Calculated properties

PBEsol predicts that trigonal Mg3S2Te [P-3m1, #164] (-3% uniaxial strain along [11-20]) has an elastic strain energy of 5.993 meV atom⁻¹ and a σ_uniaxial (tensile > 0) of -3.256 GPa.
RPA@r2SCAN gives orthorhombic IrAlO4 [Cmmm, #65] a relative energy E_rel (reference: I41md ordering) of 43.91 meV atom⁻¹.
optB86b-vdW gives rhombohedral PbCdSTe [R3m, #160] (+3% biaxial strain in the (0001) plane) a theoretical band gap E_g of 0.16 eV.
WC predicts that PtHgF6 [R-3] has a lowest zone-center optical phonon frequency (negative if imaginary) of 99.72 cm⁻¹.
rVV10 predicts that monoclinic C4H3OsO4P [Cc, #9] (on the lattice of C4H3FeO4P) has an effective mass of electrons of 2.81 m0.
r2SCAN gives Ir3GaC [Pm-3m] an incompressibility of 277 GPa.
r2SCAN predicts that monoclinic Pd2Co8Ni [C2/m, #12] has a ⟨d_NN⟩ (Pd site, 12-fold coordination) of 2.604 angstrom.
r2SCAN predicts that trigonal CoAg4Cu3 [P3m1, #156] (+1.5% biaxial strain in the (10-10) plane, other dimensions held) has a net magnetization of 0.24 μB/atom.
r2SCAN predicts that monoclinic Na2YBiO4 [P2/m, #10] has a reciprocal of the direction-averaged inverse hole effective mass of 1.048 m0.
PBEsol+D3 predicts that CdZnSe2 [P3m1] has an average volume per atom of 24.9 Å³ per atom.
PBEsol+SOC predicts that CoNi2Si2 [I4/mmm] (on the lattice of WNi2Si2) has an electronic DOS in a window of about ±0.2 eV centered on the Fermi energy of 0.752 states/eV per atom, a maximum local spin moment of 0.837 μB and a maximum absolute site-resolved orbital moment m_orb of 0.053 μB.
r2SCAN gives orthorhombic Ta2W3Ge [Cmmm, #65] an average volume per atom of 16.3 Å³ per atom.
SevenNet-0 (machine-learned potential) predicts that orthorhombic NaCuZrSe3 [Cmcm, #63] has an average volume per atom of 22.6 Å³ per atom.
HSE06 predicts that LiAl2NbO6 [R3] has a theoretical band gap E_g of 5.28 eV.
PBEsol predicts that monoclinic MgCdMo2O8 [P2, #3] has an effective mass of electrons of 1.77 m0.
PBEsol predicts that tetragonal Sn3SeTe2 [I4/mmm, #139] (+1.5% uniaxial strain along [001]) has an elastic strain energy of 2.583 meV atom⁻¹ and a σ_uniaxial (tensile > 0) of 1.820 GPa.
r2SCAN predicts that SrVSbO6 [P-1] (P-1 order with 33% unlike pairs) has a strong-absorption edge at α = 10 × 10⁴ cm⁻¹ of 3.309 eV, a 589 nm reflectivity of 13.98 %, a n(589 nm) of 2.194, a 589 nm extinction coefficient of 0.000, a n(193 nm) of 2.128 and a 193 nm extinction coefficient of 1.054.
vdW-DF-cx predicts that orthorhombic Mg6Pd2AlGa [Pmm2, #25] (+1% uniaxial strain along [010]) has an electronic DOS in a window of about ±0.2 eV centered on the Fermi energy of 0.364 states/eV per atom.
r2SCAN gives 15R-zinc sulfide a reciprocal of the direction-averaged inverse hole effective mass of 0.444 m0. Experimentally, ZnS (phase not stated) has a hole mass of 0.59 m_e.
PET-MAD-S 1.6 (machine-learned potential) gives Cd4S3Te [Cmmm] a G_VRH of 30.17 GPa, an aggregate Young's modulus Y (VRH) of 79.17 GPa, a Poisson's ratio (Hill) of 0.312, a polycrystalline longitudinal elastic wave velocity v_l of 4.179 km s⁻¹, an isotropic aggregate V_S of 2.185 km s⁻¹ and an elastic-constant Debye temperature T_D of 259.2 K.
PBEsol gives cubic SmIr3B [Pm-3m, #221] (+1.5% biaxial strain in the (001) plane) an electronic DOS in a window of about ±0.2 eV centered on the Fermi energy of 2.062 states/eV per atom, a spin polarization near the Fermi level of 73.93 %, a maximum local spin moment of 5.140 μB, an elastic strain energy of 9.364 meV atom⁻¹ and a mean in-plane stress σ_∥ (positive = tensile) of 6.505 GPa.
HSE06 predicts that tetragonal Sr2ZrPtO6 [I4/m, #87] has a heat of formation of -2.56 eV per atom.
r2SCAN predicts that CdZnS2 [P-4m2] (-0.8% biaxial strain in the (110) plane) has a theoretical band gap E_g of 1.98 eV.
PBEsol+U gives tetragonal GdAgOSe [P4/nmm, #129] a reciprocal of the direction-averaged inverse hole effective mass of 0.390 m0 and a maximum local spin moment of 6.853 μB.